Calculated properties

LiNbOsGe (space group F-43m) was studied in DFT-HSE06, where its formation energy per atom equals -0.50 eV atom⁻¹.
Within PET-OMat-S (machine-learned potential), SrCaPt2Zn (space group Imm2) is found to have a formation energy per atom of -0.83 eV atom⁻¹.
Within BEEF-vdW, RbY2TlS4 (space group P-6m2) is found to have a formation energy per atom of -1.79 eV atom⁻¹.
Within DFT (LDA), VWN2 (space group P-62m) is found to have a formation energy per atom of -1.16 eV atom⁻¹.
CdGa4Sb4S (space group R3m) was studied in BLYP+D3 (remark: doubtful: it includes the strain energy of another functional's geometry), where its formation energy per atom equals -0.36 eV atom⁻¹.
Zr4AlAsN2 (space group P-6m2) was studied in DFT-HSE06, where its formation energy per atom equals -1.33 eV atom⁻¹.
Within DFT-PBEsol, InAl5N4As2 (space group R3) is found to have a formation energy per atom of -0.68 eV atom⁻¹.
Within DFT-PBEsol, HfTi2Ag2NiAl3 (space group Amm2) is found to have a formation energy per atom of -0.31 eV atom⁻¹.
AlSc2Zr (space group P4/mmm) was studied in PET-MAD-S 1.6 (machine-learned potential), where its formation energy per atom equals -0.26 eV atom⁻¹.
Within DFT-r2SCAN, Hf2BSe (space group P63/mmc) is found to have a formation energy per atom of -1.19 eV atom⁻¹.
LiMgTeI (space group P3m1) was studied in DFT-PBEsol, where its formation energy per atom equals -1.05 eV atom⁻¹.
La4Pt4Sb3As (space group Imm2) was studied in DFT-r2SCAN, where its formation energy per atom equals -1.36 eV atom⁻¹.